Within r2SCAN with HSE06 band edges, AlGaAs2(001) with a TaN overlayer (remark: this method failed a lab check: a barrier's change between two contacts on one III–V crystal; this method failed a lab check: a barrier's change between two nitrides or other such compounds on Si or Ge) is found to have an electron barrier height of 1.24 eV and a hole barrier height of 0.49 eV.